Calculated properties

tetragonal LaPd<sub>4</sub>Sb<sub>2</sub> (space group P4<sub>2</sub>/mnm, No. 136) | r2SCAN | worst-axis resistivity scaling figure of merit ρ<sub>0</sub> × λ 26.7 ×10⁻¹⁶ Ω m²
tetragonal YSnSe (space group I4/mmm, No. 139) | r²SCAN+rVV10 | worst-axis resistivity scaling figure of merit ρ<sub>0</sub> × λ 105 ×10⁻¹⁶ Ω m²